DFT results

Hg2MoO4 [I222] was studied in HSE, where its computed lowest direct bandgap equals 3.13 eV.
Within HSE, InSn2ICl4 [I4/mcm] is found to have a computed lowest direct bandgap of 2.56 eV.